Calculated properties

[BEEF-vdW] Mo4W5Ta (P4/mmm), (110) face, 6.7 Å thick layer: near-Fermi-level density of states (DOS, window half-width ≈ 0.2 eV) = 1.016 states/eV per atom